Task: estimate the GGA-PBE result for the P_Bi defect (site 6 of 6) in ordered Ga₀.₅Al₀.₅Bi in P1, triclinic (substitution level 1/12).
Answer: a 4.490 angstrom, unit-cell edge length b 7.376 angstrom, c 11.86 angstrom, average distance from the dopant site to its 4 nearest neighbors 2.481 angstrom and lattice volume change on a per-atom basis -3.914 %

Task: estimate the GGA-PBEsol result for BaSrHfZrO6 in P4/mmm.
Answer: a 4.143 angstrom and c 16.57 angstrom

Q: What does SevenNet-l3i5+D3(BJ) (machine-learned potential) give for a nanosheet of Tl₂O in R3̄m, rhombohedral (thickness of 2 layers)?
A: The cleavage energy is 0.41 J/m2.

Task: estimate the r²SCAN result for Ta3Nb3As5P in Cm.
Answer: formation energy per atom -0.77 eV atom⁻¹

Task: estimate the PBE+D3(BJ) result for a nanosheet of HfSn₂S₅Se in Cm, monoclinic (1-layer).
Answer: mean nearest-neighbor separation 2.568 angstrom, separation of the outermost nuclei along the surface normal 3.115 angstrom, a 3.668 angstrom and unit-cell edge length b 19.13 angstrom

Task: estimate the r2SCAN+rVV10 result for As substituting for S (next to 2 Cu) in NaY2CuS4 in Cmcm (6.25% As) (remark: doubtful).
Answer: net spin magnetization integrated over the cell 0.279 Bohr magnetons and maximum local spin moment 0.046 Bohr magnetons

Q: What does MS2 give for Al₁₂As₉SbP₂ in Pm, monoclinic (remark: doubtful: it includes the strain energy of another functional's geometry)?
A: The mixing energy relative to Al₄As₃Sb and Al₄As₃P in the Pmm2 structure is 4.405 meV/atom.

Task: estimate the DFT-LDA result for Pb substituting for Al in LaYAl2O6 in R32 (1 in 8).
Answer: net spin magnetization integrated over the cell 1 Bohr magnetons and maximum local spin moment 0.473 Bohr magnetons

Task: estimate the revTPSS result for a (110)-oriented zinc blende Si₀.₅Ge₀.₅ surface in F4̄3m, cubic (5.9 Å film with H-terminated surfaces).
Answer: EA 3.26 eV

Q: What does AM05 give for SnSi₂Ge₃ in P3m1, trigonal?
A: The DOS near EF (about ±0.4 eV) is 0.094 states/eV per atom.

Task: estimate the PET-OMat-S (machine-learned potential) result for CoAuSi4 in R-3m.
Answer: polycrystalline shear modulus in the Voigt-Reuss-Hill approximation 26.03 GPa, Young's modulus (Voigt–Reuss–Hill average) 73.38 GPa, elastic stiffness constant C11 205.3 GPa, elastic stiffness constant C12 136.2 GPa, elastic stiffness constant C13 92.24 GPa and elastic stiffness constant C33 178.7 GPa

Experiment gives bulk HfO2 (phase not stated) a smallest direct gap of 5.9 eV.
Task: estimate the HSE06@PBE result for a (100)-oriented ferroelectric orthorhombic HfO₂ surface (10.5 Å thick).
Answer: computed smallest valence-to-conduction band gap at the same k-point 5.951 eV

Task: estimate the GGA-PBEsol result for a (110)-oriented MnCoNi₂ surface in F4̄3m, cubic (4.0 Å thick).
Answer: mean nearest-neighbor separation 2.354 angstrom, extent of the slab's atomic coordinates along the surface normal 2.482 angstrom and smallest interatomic separation 2.344 angstrom

Task: estimate the PBEsol+D3 result for a (11-20) film of BeSiP2 (about 11 Å thick (on the ordered crystal's own axes), with As for the outermost P).
Answer: EA 4.96 eV

Task: estimate the PW91 result for a (110)-oriented B2 AlPd surface (4.3 Å thick).
Answer: computed E_gap 0.00 eV

Q: What does rVV10 give for a nanosheet of 3R-MoSe₂ (thickness of 3 layers)?
A: The conduction-band effective mass is 0.65 m₀.